According to DFT-PBEsol, trigonal intermetallic Pt3Co5Pd2 in P3m1 (at the lattice parameters of Fe3Co5Pd2) has an electronic DOS in a window of about ±0.2 eV centered on the Fermi energy of 0.910 states/eV per atom, a spin polarization ratio near the Fermi energy of -56.97 % and a largest atomic spin magnetic moment of 1.911 μB.
At the hybrid DFT (HSE06) level, Hf2PdAs4 in P-4m2 shows an electronic DOS in a window of about ±0.2 eV centered on the Fermi energy of 0.256 states/eV per atom.
At the r2SCAN+D3(BJ) level, triclinic C3Se8 in P-1 shows a calculated lowest direct band-gap energy E_dir of 1.401 eV.
According to CHGNet 0.3.0 (machine-learned potential), orthorhombic ytterbium(II) iodide in Pnma has a K_0 of 13 GPa.
According to DFT-PBEsol, ScPt2Al in Fm-3m has a K_0 of 174 GPa.
According to DFT (LDA), tetragonal Sb2O2Te in I4/mmm has an electronic DOS in a window of about ±0.2 eV centered on the Fermi energy of 0.094 states/eV per atom.
According to SevenNet-l3i5 (machine-learned potential), trigonal intermetallic NbMoCo8Al2 in P3m1 has a K_0 of 181 GPa.
According to MACE-MPA-0 (machine-learned potential), tetragonal intermetallic PdCu2Al3 in P4/mmm has a Voigt–Reuss–Hill shear modulus of 31.85 GPa, an aggregate Young's modulus Y (VRH) of 88.22 GPa, a c11 of 132.0 GPa, a c12 of 122.7 GPa, a c13 of 118.0 GPa and a c33 of 183.4 GPa.